DFT results

formula & theory & remark & result \\
\hline
rhombohedral Bi$_2$Te$_3$(0001)/tetragonal K$_2$MgH$_4$(001) & r²SCAN+rVV10 & - & work of separation 0.21 J/m²; shortest interatomic distance across the interface 3.52 Å; interfacial dipole energy 1.17 eV \\
monoclinic In$_6$S$_7$(001)/orthorhombic RuAl$_2$(001) stack & r²SCAN+rVV10 with HSE06 band edges & - & VBO (In$_6$S$_7$ relative to RuAl$_2$) -0.78 eV; CBO (In$_6$S$_7$ relative to RuAl$_2$) -0.67 eV \\
β-(In$_{0.125}$Ga$_{0.875}$)$_2$O$_3$/β-Al$_{0.25}$In$_{0.25}$Ga$_{1.5}$O$_3$ heterojunction, strained to β-Al$_{0.25}$In$_{0.25}$Ga$_{1.5}$O$_3$ (001) & a dielectric-dependent hybrid+SOC & this method failed a lab check: barrier for holes & VBO (β-(In0.125Ga0.875)2O3 relative to β-Al0.25In0.25Ga1.5O3) -0.012 eV \\
crystalline Ta$_3$AlC$_4$ on a-Al$_2$O$_3$, with 7 O/nm² at the interface & r²SCAN & a learned potential made the glass & Φ$_m$,vac (separated metal slab) 4.946 eV \\
hexagonal YSi$_2$(11$\bar{2}$0)/orthorhombic GeSe(100) & r²SCAN+rVV10 & this method failed a lab check: work of separation & work of separation 0.66 J/m² \\
P21/c LaTaO4(100) on P-43m Cu3TaS4(110) & r²SCAN+rVV10 with HSE06 band edges & - & VBO (LaTaO$_4$ relative to Cu$_3$TaS$_4$) -1.90 eV; CBO (LaTaO$_4$ relative to Cu$_3$TaS$_4$) 0.26 eV \\
tetragonal NbRu(101)/cubic ZnS(110) interface & r²SCAN+rVV10 with HSE06 band edges & this method failed a lab check: a barrier's change between two metals on one substrate & Φ$_{Bn}$ 0.88 eV; Φ$_{Bp}$ 2.52 eV \\
a-GeO$_2$/InAlAs$_2$ interface & dielectric-dependent PBE0 & a learned potential made the glass; this method failed its lab check & theoretical gate dielectric bandgap 6.645 eV \\